First-principles data

Ta3TiCo12 (Immm) | PBEsol | energy of mixing from TiCo3 and TaCo3 in the I4/mmm structure: 1.855 meV/atom | Poisson's ratio (Hill average): 0.307 | longitudinal speed of sound in a polycrystal: 5.667 km/s | transverse speed of sound in a polycrystal: 2.991 km/s | elastic Debye temperature: 439.1 K
TaTiCo6 (Cmmm) | PET-OMat-S (machine-learned potential) | energy of mixing from TiCo3 and TaCo3 in the I4/mmm structure: 2.590 meV/atom